Within r²SCAN, Mn incorporated on the Zn sublattice in kesterite Cu2ZnGeS4 (1 in 5) is found to have an energy of substitution of -0.26 eV.